Simulation summary

* RbCuMnS2 in I-4m2: DFT-r2SCAN average partial charge on rubidium by Bader partitioning 0.82 e, average partial charge on copper by Bader partitioning 0.41 e, average partial charge on manganese by Bader partitioning 1.12 e, average partial charge on sulfur by Bader partitioning -1.17 e
* orthorhombic Ba₂CoO₄ in Cmcm, orthorhombic: r²SCAN+U average partial charge on barium by Bader partitioning 1.59 e, average partial charge on cobalt by Bader partitioning 1.63 e, average partial charge on oxygen by Bader partitioning -1.20 e
* triclinic C₁₈H₃₄N₄O₁₀U in P1̄, triclinic: r²SCAN+rVV10 average partial charge on nitrogen by Bader partitioning -0.19 e, average partial charge on hydrogen by Bader partitioning 0.03 e, average partial charge on uranium by Bader partitioning 3.06 e, average partial charge on carbon by Bader partitioning 0.23 e, average partial charge on oxygen by Bader partitioning -0.76 e
* Ag3As in I4/mmm: DFT-r2SCAN average partial charge on silver by Bader partitioning 0.12 e, average partial charge on arsenic by Bader partitioning -0.35 e